DFT results

r2SCAN+rVV10 predicts that wurtzite Al0.67Sc0.33N(0001) grown on Mo(110) and capped with Al(111), under short-circuit conditions (8 cation planes thick, ordered alloy with zigzag chains of the rarer cation, bcc Mo and fcc Al strained to fit the film, abrupt single-domain model, polarized toward the top interface, planes counted from the interface that the polarization points away from) (remark: not checked against measurements) has an out-of-plane polar offset Δz(cation–anion) at cation plane 1 of 0.53 Å, an out-of-plane polar offset Δz(cation–anion) at cation plane 2 of 0.50 Å, an out-of-plane polar offset Δz(cation–anion) at cation plane 3 of 0.51 Å, an out-of-plane polar offset Δz(cation–anion) at cation plane 4 of 0.51 Å, an out-of-plane polar offset Δz(cation–anion) at cation plane 5 of 0.51 Å and an out-of-plane polar offset Δz(cation–anion) at cation plane 6 of 0.50 Å.
r2SCAN+rVV10 predicts that a short-circuited capacitor of tetragonal P4mm PbZr0.5Ti0.5O3(001) with Ni-terminated NiAl(001) electrodes (16 cation planes thick, ending in (Zr,Ti)O2 below and PbO above, ordered alloy, CsCl-type NiAl strained to fit the film, abrupt single-domain model, polarized toward the top interface, planes counted from the interface that the polarization points away from) (remark: not checked against measurements) has an out-of-plane polar offset Δz(cation–anion) at cation plane 1 of 0.35 Å, an out-of-plane polar offset Δz(cation–anion) at cation plane 2 of 0.41 Å, an out-of-plane polar offset Δz(cation–anion) at cation plane 3 of 0.34 Å, an out-of-plane polar offset Δz(cation–anion) at cation plane 4 of 0.45 Å, an out-of-plane polar offset Δz(cation–anion) at cation plane 5 of 0.34 Å and an out-of-plane polar offset Δz(cation–anion) at cation plane 6 of 0.45 Å.
r2SCAN+rVV10 gives a hexagonal wurtzite Al0.67Sc0.33N(0001) slab between the Ti-terminated (111) surfaces of two TiN electrodes shorted together (8 cation planes thick, ordered alloy with zigzag chains of the rarer cation, rock-salt TiN strained to fit the film, abrupt single-domain model, with Al in place of all the outermost cations at its top interface, polarized toward the top interface, planes counted from the interface that the polarization points away from) (remark: not checked against measurements; the electrode is strained by up to 5.6%) an out-of-plane polar offset Δz(cation–anion) at cation plane 1 of 0.63 Å, an out-of-plane polar offset Δz(cation–anion) at cation plane 2 of 0.52 Å, an out-of-plane polar offset Δz(cation–anion) at cation plane 3 of 0.53 Å, an out-of-plane polar offset Δz(cation–anion) at cation plane 4 of 0.54 Å, an out-of-plane polar offset Δz(cation–anion) at cation plane 5 of 0.54 Å and an out-of-plane polar offset Δz(cation–anion) at cation plane 6 of 0.52 Å.
r2SCAN+rVV10 predicts that a shorted capacitor of wurtzite Al0.67Sc0.33N (0001) on Mo(110) and under Ti-ended TiN(111) (8 cation planes thick, ordered alloy with zigzag chains of the rarer cation, bcc Mo and rock-salt TiN strained to fit the film, abrupt single-domain model, polarized away from the top interface, planes counted from the interface that the polarization points away from) (remark: not checked against measurements; the top electrode is strained by up to 5.6%) has an out-of-plane polar offset Δz(cation–anion) at cation plane 1 of 0.62 Å, an out-of-plane polar offset Δz(cation–anion) at cation plane 2 of 0.52 Å, an out-of-plane polar offset Δz(cation–anion) at cation plane 3 of 0.53 Å, an out-of-plane polar offset Δz(cation–anion) at cation plane 4 of 0.53 Å, an out-of-plane polar offset Δz(cation–anion) at cation plane 5 of 0.53 Å and an out-of-plane polar offset Δz(cation–anion) at cation plane 6 of 0.53 Å.
r2SCAN+rVV10 gives a ferroelectric o-phase (Pca21) HfO2 (001) layer between two grounded Mo (110) contacts (8 cation planes thick, bcc Mo strained to fit the film, abrupt single-domain model, polarization counted from cubic fluorite, with 1/2 O added for each outermost cation at its top interface, polarized away from the top interface, planes counted from the interface that the polarization points away from) (remark: not checked against measurements) an out-of-plane polar offset Δz(cation–anion) at cation plane 1 of 0.33 Å, an out-of-plane polar offset Δz(cation–anion) at cation plane 2 of 0.30 Å, an out-of-plane polar offset Δz(cation–anion) at cation plane 3 of 0.31 Å, an out-of-plane polar offset Δz(cation–anion) at cation plane 4 of 0.31 Å, an out-of-plane polar offset Δz(cation–anion) at cation plane 5 of 0.31 Å and an out-of-plane polar offset Δz(cation–anion) at cation plane 6 of 0.32 Å.
r2SCAN+rVV10 predicts that (0001)-oriented wurtzite-type Ga0.67Sc0.33N between B-terminated TiB2(0001) electrodes at zero bias (8 cation planes thick, ordered alloy with zigzag chains of the rarer cation, AlB2-type TiB2 strained to fit the film, single domain, planes counted from the interface that the polarization points away from) (remark: not checked against measurements; the electrode is strained by up to 5.3%; an electrode reconstructed; an interface reacted) has an out-of-plane polar offset Δz(cation–anion) at cation plane 1 of 1.27 Å, an out-of-plane polar offset Δz(cation–anion) at cation plane 2 of 0.59 Å, an out-of-plane polar offset Δz(cation–anion) at cation plane 3 of 0.61 Å, an out-of-plane polar offset Δz(cation–anion) at cation plane 4 of 0.61 Å, an out-of-plane polar offset Δz(cation–anion) at cation plane 5 of 0.60 Å and an out-of-plane polar offset Δz(cation–anion) at cation plane 6 of 0.60 Å.
r2SCAN+rVV10 gives a hexagonal wurtzite Al0.67Sc0.33N(0001) slab between the Ta-terminated (111) surfaces of two TaN electrodes shorted together (8 cation planes thick, ordered alloy with zigzag chains of the rarer cation, rock-salt TaN strained to fit the film, abrupt single-domain model, polarized from bottom to top, with one N moved from the film's outermost layer into the electrode at the top interface, one per 55 Å², neutral cell, planes counted from the interface that the polarization points away from) (remark: not checked against measurements; the electrode is strained by up to 5.4%; an electrode reconstructed; the defect may be spread over several sites) an out-of-plane polar offset Δz(cation–anion) at cation plane 1 of 0.47 Å, an out-of-plane polar offset Δz(cation–anion) at cation plane 2 of 0.49 Å, an out-of-plane polar offset Δz(cation–anion) at cation plane 3 of 0.49 Å, an out-of-plane polar offset Δz(cation–anion) at cation plane 4 of 0.49 Å, an out-of-plane polar offset Δz(cation–anion) at cation plane 5 of 0.49 Å and an out-of-plane polar offset Δz(cation–anion) at cation plane 6 of 0.49 Å.
r2SCAN+rVV10 gives the W(110)/wz-Al0.67Sc0.33N(0001)/W(110) heterostructure under short-circuit conditions (8 cation planes thick, ordered alloy with zigzag chains of the rarer cation, bcc W strained to fit the film, abrupt single-domain model, with 2/3 N added for each outermost cation at its top interface, polarized toward the top interface, planes counted from the interface that the polarization points away from) (remark: not checked against measurements) an out-of-plane polar offset Δz(cation–anion) at cation plane 1 of 0.56 Å, an out-of-plane polar offset Δz(cation–anion) at cation plane 2 of 0.53 Å, an out-of-plane polar offset Δz(cation–anion) at cation plane 3 of 0.53 Å, an out-of-plane polar offset Δz(cation–anion) at cation plane 4 of 0.54 Å, an out-of-plane polar offset Δz(cation–anion) at cation plane 5 of 0.53 Å and an out-of-plane polar offset Δz(cation–anion) at cation plane 6 of 0.53 Å.
r2SCAN+rVV10 predicts that wurtzite Al0.67Sc0.33N(0001) grown on Pt(111) and capped with W(110), under short-circuit conditions (8 cation planes thick, ordered alloy with zigzag chains of the rarer cation, fcc Pt and bcc W strained to fit the film, abrupt single-domain model, polarized away from the top interface, planes counted from the interface that the polarization points away from) (remark: not checked against measurements; an electrode reconstructed) has an out-of-plane polar offset Δz(cation–anion) at cation plane 1 of 0.56 Å, an out-of-plane polar offset Δz(cation–anion) at cation plane 2 of 0.54 Å, an out-of-plane polar offset Δz(cation–anion) at cation plane 3 of 0.54 Å, an out-of-plane polar offset Δz(cation–anion) at cation plane 4 of 0.54 Å, an out-of-plane polar offset Δz(cation–anion) at cation plane 5 of 0.54 Å and an out-of-plane polar offset Δz(cation–anion) at cation plane 6 of 0.54 Å.
r2SCAN+rVV10 gives a ferroelectric o-phase (Pca21) Hf0.5Zr0.5O2 (111) layer between two grounded Ru (0001) contacts (6 cation planes thick, ordered alloy, hcp Ru strained to fit the film, abrupt single-domain model, polarization counted from cubic fluorite, with Mg in place of all the outermost cations and 1 O removed for each outermost cation at its top interface, polarized toward the top interface, planes counted from the interface that the polarization points away from) (remark: not checked against measurements) an out-of-plane polar offset Δz(cation–anion) at cation plane 1 of 0.16 Å, an out-of-plane polar offset Δz(cation–anion) at cation plane 2 of 0.19 Å, an out-of-plane polar offset Δz(cation–anion) at cation plane 3 of 0.18 Å, an out-of-plane polar offset Δz(cation–anion) at cation plane 4 of 0.17 Å and an out-of-plane polar offset Δz(cation–anion) at cation plane 5 of 0.15 Å.